{"formula": "gas-phase ligand exchange between WOCl4 and AlH(CH3)2 to form WH(O)Cl3 and Al(CH3)2Cl", "xc": "CCSD(T)//ωB97X-D3(BJ)", "remark": "not checked against measurements; one step's saddle wasn't found in DFT; its basis overbinds saddles with such heavy atoms, so the barrier is probably too low", "transition-state enthalpy at 298 K (relative to the separated reactants, singlet path, step 2 of 2) [kJ/mol]": -96.0}
{"formula": "amorphous HfO2 with 6.7 OH per nm²", "case": "reaction HfCl4 → HfCl3* + Cl* at a full inhibitor layer of trimethoxy(phenyl)silane (bound by SiPh(OMe)3 + H* → SiC8H11O2* + CH4O; 2.5 per nm²), 1.19 nm² cell, gas at 10 Pa", "xc": "transition-state theory on HSE06-D3(BJ)//r²SCAN+rVV10", "remark": "not checked against measurements; an unconfirmed saddle; one patch of a glass that a learned potential made; the product can fall back, so it assumes a further step that takes 1 s; with estimated vibrations", "log10 of the net rate per site in s⁻¹, ignoring competing reactions (150 °C)": -20.5, "log10 of the net rate per site in s⁻¹, ignoring competing reactions (250 °C)": -19.2, "log10 of the net rate per site in s⁻¹, ignoring competing reactions (350 °C)": -18.2}
{"formula": "uncovered (111) face of palladium", "case": "Si atom (in C3H9Si; bonded to 3 C, and to Pd of the surface) of the adsorbed product of the step SiMe3(NMe2) → SiMe3* + NMe2*, adsorbed at an areal density of 0.95/nm²", "xc": "r²SCAN+rVV10", "remark": "the product may have lower forms", "bond length Si-C [Å]": 1.88, "bond length Si-Pd (to the surface) [Å]": 2.30, "height above the adsorbate-free surface's top heavy atom [Å]": 2.4}
{"formula": "the gas-phase dissociative ionization e⁻ + SiMeCl → SiMe + Cl⁺ + 2 e⁻", "xc": "ωB97M-V//ωB97X-D3(BJ)", "remark": "not checked against measurements", "thermochemical threshold energy at 0 K [eV]": 17.62}